{"compound": "Hf4Ru3Zn", "space_group": "P4/mmm", "system": "pressurized to 8 GPa", "method": "r²SCAN", "volume change [%]": -4.004}
{"compound": "Mg2Ge5ZnO8", "space_group": "P4mm", "system": "at 0.5 GPa", "method": "r²SCAN+rVV10", "volume change [%]": -1.440}
{"compound": "YBa2Ag3O6", "space_group": "P4/mmm", "system": "pressurized to 16 GPa", "method": "r²SCAN", "volume change [%]": -12.45}
{"compound": "Pb3Si13", "space_group": "R3m", "system": "pressurized to 4 GPa", "method": "r²SCAN", "volume change [%]": -4.832}
{"compound": "chalcopyrite zinc germanium arsenide", "system": "pressurized to 2 GPa", "method": "HSE06", "volume change [%]": -2.675}
{"compound": "Mn3Sn", "space_group": "P63/mmc", "system": "pressurized to 2 GPa", "method": "PBEsol", "volume change [%]": -1.148}
{"compound": "In2GaTe2S", "space_group": "P4mm", "system": "pressurized to 4 GPa", "method": "r²SCAN+D3(BJ)", "volume change [%]": -9.444}
{"compound": "TaV2Nb2Si10", "space_group": "I4/mmm", "system": "pressurized to 7.5 GPa", "method": "r²SCAN", "volume change [%]": -3.736}
{"compound": "MnPtCu2", "space_group": "P4/mmm", "system": "pressurized to 7.5 GPa", "method": "PBEsol", "volume change [%]": -3.695}
{"compound": "MnCo3Pt2Ni2", "space_group": "P-4m2", "system": "pressurized to 4 GPa", "method": "r²SCAN", "volume change [%]": -1.829}
{"compound": "Ni2Cu7Sn3", "space_group": "P3m1", "system": "pressurized to 10 GPa", "method": "r²SCAN", "volume change [%]": -5.898}
{"compound": "CaCrRh2", "space_group": "P4/mmm", "system": "pressurized to 9 GPa", "method": "PBEsol", "volume change [%]": -5.942}
{"compound": "C3I3N3", "space_group": "R-3c", "system": "pressurized to 3 GPa", "method": "HSE06+D3", "volume change [%]": -18.64}
{"compound": "Na3VTe4", "space_group": "R3m", "system": "pressurized to 6 GPa", "method": "PBEsol", "volume change [%]": -16.96}
{"compound": "Be8CoIrAl2", "space_group": "P-4m2", "system": "pressurized to 3 GPa", "method": "HSE06", "volume change [%]": -1.585}
{"compound": "lanthanum bismuthide", "space_group": "P4/mmm", "system": "pressurized to 6 GPa", "method": "r²SCAN", "volume change [%]": -8.651}
{"compound": "Ag2MgSiO4", "space_group": "I-4", "system": "at 6 GPa", "method": "HSE06", "volume change [%]": -4.903}
{"compound": "W5Al2C3", "space_group": "R-3m", "system": "pressurized to 15 GPa", "method": "r²SCAN", "volume change [%]": -5.284}
{"compound": "KScRu2O6", "space_group": "P4/mmm", "system": "at 12 GPa", "method": "r²SCAN", "volume change [%]": -5.223}
{"compound": "C14H24N2NiO15P4", "space_group": "C2/c", "system": "pressurized to 2 GPa", "method": "rVV10", "volume change [%]": -7.008}
{"compound": "Cd4ZnO5", "space_group": "R3m", "system": "pressurized to 4 GPa", "method": "r²SCAN", "volume change [%]": -3.362}
{"compound": "Sr2Zn4Ga3Sn", "space_group": "P-4m2", "system": "pressurized to 2 GPa", "method": "r²SCAN", "volume change [%]": -3.291}
{"compound": "luzonite Cu3AsS4", "system": "pressurized to 1.5 GPa", "method": "r²SCAN", "volume change [%]": -1.780}
{"compound": "Zr8SiC3", "space_group": "R-3m", "system": "at 12 GPa", "method": "r²SCAN", "volume change [%]": -9.202}